Calculated properties

[r²SCAN+rVV10] Zn4Se3S in P-43m, (110) surface: surface formation energy = 0.58 J m-2
[r²SCAN+rVV10] InPr₂Te (101̄1) surface in R3̄m, #166: surface formation energy = 0.99 J m-2
[r²SCAN] Sc₅Si₄ (201) surface in P4₁2₁2, #92: surface formation energy = 1.52 J m-2
[r²SCAN+rVV10] CrB-type vanadium monoboride (111) surface: surface formation energy = 3.83 J m-2
[r²SCAN] Cu₉Mg₂Sr (0001) surface in P6₃/mmc, #194: surface formation energy = 1.27 J m-2
[r²SCAN] α-hafnium (0001) surface: surface formation energy = 1.95 J m-2
[r²SCAN+rVV10] alpha-Zn₂BaAs₂ (100) surface: surface formation energy = 0.92 J m-2
[r²SCAN] Gd8BiAl7O24 in P-1, (100) surface (remark: may be polar): surface formation energy = 1.26 J m-2
[r²SCAN] Ca2ZnIrO6 in P21/c, (100) surface: surface formation energy = 1.12 J m-2
[r²SCAN] Zn₅Ca₂Si (041) surface in Cmcm, #63: surface formation energy = 1.01 J m-2
[r²SCAN] Sm2Ru5Ga9 in I4/mmm, (102) surface: surface formation energy = 1.65 J m-2
[r²SCAN] Ta2Si in I4/mcm, (112) surface: surface formation energy = 2.66 J m-2
[r²SCAN] ordered Hg₀.₇₅Zn₀.₂₅Se (001) surface in I4̄2m, #121, another cut: surface formation energy = 0.57 J m-2
[r²SCAN] In₄ZnHo₅ (111) surface in P4/mmm, #123: surface formation energy = 1.08 J m-2
[r²SCAN] Sc2Mg2Ni in I4/mmm, (001) surface, no spin: surface formation energy = 0.85 J m-2
[r²SCAN+rVV10] InAg₄Mg₃ (011̄8) surface in R3̄m, #166: surface formation energy = 1.03 J m-2
[r²SCAN] orthorhombic VTmO₃ (121) surface: surface formation energy = 1.51 J m-2
[r²SCAN] Hf3Co2Zn3 in P-62m, (10-10) surface: surface formation energy = 1.76 J m-2
[r²SCAN] NiZr₅Sb₉ (001) surface in P4/n, #85, no spin: surface formation energy = 0.75 J m-2
[r²SCAN+rVV10] ZnCuAgSiTe₄ (001) surface in I4̄, #82: surface formation energy = 0.46 J m-2
[r²SCAN+rVV10] Sr₄Ba₃O₇ (105) surface in Immm, #71: surface formation energy = 0.71 J m-2
[r²SCAN] pucherite (BVO), (010) slab: surface formation energy = 0.33 J m-2
[r²SCAN] ScAgSe₂ (101̄3) surface in P3̄m1, #164 (remark: perhaps lowered by a distortion): surface formation energy = 0.48 J m-2
[r²SCAN] Cu₃BSe₄ (110) surface in I4̄2m, #121: surface formation energy = 0.45 J m-2